DFT results

Q: What does HSE06 give for CdIn2SiAs4 [I-42m]?
A: The computed bandgap is 0.89 eV.

Q: What does PBEsol give for Lu2RuP [Amm2] (on the lattice of La2RuP)?
A: The computed bandgap is 0.00 eV.

Q: What does WC give for Ru3PdAl4 [#47]?
A: The computed bandgap is 0.00 eV.

Task: estimate the LDA result for AgCuAl [#9].
Answer: computed bandgap 0.00 eV